Task: estimate the DFT (r2SCAN) result for the (111) surface of La2Pd3Si (Pmm2).
Answer: γ$_{surf}$ 0.96 J m-2

Task: estimate the DFT (r2SCAN) result for a (10$\bar{1}$1) slab of Ba$_2$BiNbO$_6$ (R$\bar{3}$, No. 148).
Answer: γ$_{surf}$ 0.61 J m-2

Task: estimate the DFT (r2SCAN) result for a (11$\bar{2}$0) slab of WCo$_3$ (P$\bar{6}$m2, No. 187).
Answer: γ$_{surf}$ 2.17 J m-2

Q: What does DFT (r2SCAN) give for a (110) slab of TaW$_5$ (Cmmm, No. 65)?
A: The γ$_{surf}$ is 3.79 J m-2.

Task: estimate the DFT (r2SCAN) result for the (30-31) surface of LaRh6Ge4 (P-6m2).
Answer: γ$_{surf}$ 1.77 J m-2

Task: estimate the DFT (r2SCAN) result for a (111) slab of Ca$_2$NdNbO$_6$ (Pc, No. 7).
Answer: γ$_{surf}$ 1.20 J m-2

Q: What does DFT (r2SCAN) give for a (310) slab of GeSb$_{12}$O$_{20}$ (I23, No. 197)?
A: The γ$_{surf}$ is 0.38 J m-2.

Q: What does DFT (r2SCAN) give for a (100) slab of CuMg$_2$InSe$_4$ (Pmn2$_1$, No. 31)?
A: The γ$_{surf}$ is 0.44 J m-2.

Q: What does DFT (r2SCAN) give for a (201) slab of Rb$_5$Sb$_2$As$_2$ (C2/m, No. 12)?
A: The γ$_{surf}$ is 0.24 J m-2.

Task: estimate the r²SCAN+rVV10 result for a (130) slab of LaPdCd$_2$ (Cmcm, No. 63).
Answer: γ$_{surf}$ 1.22 J m-2

Q: What does DFT (r2SCAN) give for the (100) surface of Ag2CdSnSe2S2 (C2)?
A: The γ$_{surf}$ is 0.24 J m-2.

Q: What does DFT (r2SCAN) give for a (032) slab of Na$_2$MgGeO$_4$ (Pc, No. 7) (remark: may be polar)?
A: The γ$_{surf}$ is 0.93 J m-2.

Q: What does DFT (r2SCAN) give for the (10-11) surface of Zr2SnC MAX phase (P63/mmc)?
A: The γ$_{surf}$ is 1.76 J m-2.

Task: estimate the DFT (r2SCAN) result for a (10$\bar{1}$0) slab of MnPd$_5$ (P$\bar{6}$2m, No. 189).
Answer: γ$_{surf}$ 1.75 J m-2

Task: estimate the r²SCAN+rVV10 result for a (001) slab of α-PbO2-type MgH$_2$.
Answer: γ$_{surf}$ 0.78 J m-2

Q: What does DFT (r2SCAN) give for the (100) surface of Y4MgIr (F-43m)?
A: The γ$_{surf}$ is 1.14 J m-2.

Task: estimate the DFT (r2SCAN) result for a (111) slab of CaNbO$_3$ (Pnma, No. 62).
Answer: γ$_{surf}$ 1.50 J m-2

Task: estimate the DFT (r2SCAN) result for a (011) slab of GdCuS$_2$ (P2$_1$/c, No. 14).
Answer: γ$_{surf}$ 0.62 J m-2

Q: What does DFT (r2SCAN) give for a (10$\bar{1}$) slab of double perovskite Bi$_2$NiMnO$_6$ (P2$_1$/c, No. 14)?
A: The γ$_{surf}$ is 0.91 J m-2.

Task: estimate the DFT (r2SCAN) result for the (01-15) surface of CaHf4Se8 (R-3m).
Answer: γ$_{surf}$ 0.43 J m-2

Task: estimate the DFT (r2SCAN) result for a (111) slab of ScTiRu$_2$ (Fm$\bar{3}$m, No. 225).
Answer: γ$_{surf}$ 2.57 J m-2

Task: estimate the DFT (r2SCAN) result for a (001) slab of Pr$_2$Ni (C2/m, No. 12) (no spin).
Answer: γ$_{surf}$ 0.76 J m-2

Task: estimate the DFT (r2SCAN) result for a (061) slab of Sr$_3$Zn$_2$ (Cmmm, No. 65) (remark: perhaps lowered by a distortion).
Answer: γ$_{surf}$ 0.48 J m-2

Task: estimate the DFT (r2SCAN) result for the (110) surface of Sr3Nb4O12 (Im-3).
Answer: γ$_{surf}$ 1.43 J m-2